compound & symmetry & functional & remark & result \\
\hline
B₄P₂AsSb & Amm2, no. 38 & GFN1-xTB (tight binding) & - & hole mass (harmonic mean over directions) 0.199 m_e; shear modulus (Hill average) 113.7 GPa; Young's modulus (Hill average) 270.9 GPa; Poisson's ratio (Hill average) 0.191; Vickers hardness (empirical estimate) 17.17 GPa \\
In₅P₄As & R3m, no. 160 & DFT-PBEsol & doubtful: the gap is so narrow that the bands may be inverted & hole mass (harmonic mean over directions) 0.072 m_e \\
InGaBr₆ & C2, no. 5 & r2SCAN+D3(BJ) & - & hole mass (harmonic mean over directions) 1.534 m_e \\
SrVAsO₆ & P312, no. 149 & r2SCAN+rVV10 & doubtful & hole mass (harmonic mean over directions) 5.945 m_e \\
MgCd₄S₂Se₃ & Imm2, no. 44 & AM05 & - & hole mass (harmonic mean over directions) 0.298 m_e \\
MgCu₂ZrTe₄ & I4̄2m, no. 121 & DFT-PBEsol & - & hole mass (harmonic mean over directions) 0.896 m_e \\
Sn₂SSeTe₂ & C2, no. 5 & DFT-r2SCAN & - & hole mass (harmonic mean over directions) 0.203 m_e \\
aluminum orthoniobate (AlNbO₄) & I4̄m2, no. 119 & DFT-PBEsol & - & hole mass (harmonic mean over directions) 2.608 m_e; shear modulus (Hill average) 67.29 GPa; Young's modulus (Hill average) 180.1 GPa; elastic constant C11 365.4 GPa; elastic constant C12 119.3 GPa \\
In₃P₂As & Pmm2, no. 25 & DFT-PBEsol & doubtful: the gap is so narrow that the bands may be inverted & hole mass (harmonic mean over directions) 0.055 m_e \\
LiLuSi₂O₆ & R3̄, no. 148 & r2SCAN+D3(BJ)-ATM & - & hole mass (harmonic mean over directions) 1.704 m_e; highest zone-centre vibration of the computed cell 822.8 cm⁻¹ \\
Cd2Zn2STe3 & Amm2 & DFT-PBEsol & doubtful: the gap is so narrow that the bands may be inverted & hole mass (harmonic mean over directions) 0.147 m_e \\
Al₄N₃P & Pm, no. 6 & DFT-PBEsol & - & hole mass (harmonic mean over directions) 0.380 m_e; shear modulus (Hill average) 81.12 GPa; Young's modulus (Hill average) 206.8 GPa; Poisson's ratio (Hill average) 0.275; Vickers hardness (empirical estimate) 12.25 GPa \\
Ga2Al3N5 & R3m & SG4 & - & hole mass (harmonic mean over directions) 0.622 m_e \\
Rb2NaP & P63/mmc & HLE17 & - & hole mass (harmonic mean over directions) 1.287 m_e \\
In₂GaAlSb₃As & P1, no. 1 & HISS & - & hole mass (harmonic mean over directions) 0.145 m_e; shear modulus (Hill average) 33.64 GPa; Young's modulus (Hill average) 84.53 GPa; highest zone-centre vibration of the computed cell 339.2 cm⁻¹; energy of mixing from In3AlSb3As and Ga3AlSb3As in the Cm structure 2.706 meV/atom; Poisson's ratio (Hill average) 0.257 \\
Ba₃HfZrSnO₉ & P3m1, no. 156 & TASK & doubtful & hole mass (harmonic mean over directions) 1.259 m_e \\
Ba2ReH7 & Cm & DFT-PBEsol & - & hole mass (harmonic mean over directions) 2.896 m_e; shear modulus (Hill average) 12.50 GPa; Young's modulus (Hill average) 33.90 GPa; Poisson's ratio (Hill average) 0.356; longitudinal speed of sound in a polycrystal 3.165 km/s \\
CsInCl2 & R-3m & DFT-r2SCAN & doubtful & hole mass (harmonic mean over directions) 1.897 m_e \\
Na₂TeBr₄I₂ & I4/m, no. 87 & DFT-PBEsol & doubtful & hole mass (harmonic mean over directions) 0.204 m_e \\
SrLiAuGeS₂Se₂ & P1, no. 1 & DFT-PBEsol & - & hole mass (harmonic mean over directions) 0.434 m_e; shear modulus (Hill average) 14.66 GPa; Young's modulus (Hill average) 38.71 GPa; highest zone-centre vibration of the computed cell 419.1 cm⁻¹; Poisson's ratio (Hill average) 0.320; longitudinal speed of sound in a polycrystal 3.234 km/s \\
Cd₃Zn₃S₄Te₂ & P3m1, no. 156 & OFR2 & - & hole mass (harmonic mean over directions) 0.272 m_e \\
HfPt₂S₆ & R3̄, no. 148 & r2SCAN+D3(BJ) & - & hole mass (harmonic mean over directions) 1.136 m_e \\
MgPb₂SSe₂ & P3̄m1, no. 164 & optB88-vdW & - & hole mass (harmonic mean over directions) 0.201 m_e \\
FrRb₂I₂Br & Cm, no. 8 & DFT-r2SCAN & doubtful & hole mass (harmonic mean over directions) 1.789 m_e \\
In₂SSe₂ & Cc, no. 9 & DFT (LDA) & - & hole mass (harmonic mean over directions) 0.419 m_e \\
Lu₂TaNbO₈ & P2, no. 3 & DFT-PBEsol & - & hole mass (harmonic mean over directions) 1.726 m_e; shear modulus (Hill average) 70.32 GPa; Young's modulus (Hill average) 183.9 GPa; highest zone-centre vibration of the computed cell 800.6 cm⁻¹; energy of mixing from LuTaO4 and LuNbO4 in the P2/c structure 0.263 meV/atom; Poisson's ratio (Hill average) 0.308 \\
P2Te2S & R-3m & r2SCAN+rVV10 & - & hole mass (harmonic mean over directions) 0.248 m_e \\
PbZn4S2Se3 & R3m & DFT-r2SCAN & - & hole mass (harmonic mean over directions) 0.424 m_e \\
Ga₃AlPN₃ & Pm, no. 6 & mBJ & - & hole mass (harmonic mean over directions) 0.417 m_e \\
Hg₄Br₅ClI₂ & Fmm2, no. 42 & rVV10 & - & hole mass (harmonic mean over directions) 0.508 m_e; highest zone-centre vibration of the computed cell 212.3 cm⁻¹ \\
SrCaZr₂N₄ & P4mm, no. 99 & r2SCAN+D3(BJ)-ATM & - & hole mass (harmonic mean over directions) 0.614 m_e \\
GaB4As4Sb & Imm2 & optPBE-vdW & - & hole mass (harmonic mean over directions) 0.218 m_e \\